Simulation summary

Q: What does PBE give for InCrO3 (space group Pna2_1, No. 33) (AFM stacking of FM (010) layers)?
A: The magnetic moment per atom is 0.00 μB per atom.

Task: estimate the PBE result for Rb2P3 (space group Fmmm, No. 69) (fixed Rb2As3 cell).
Answer: elastic-constant Debye temperature TD 147.6 K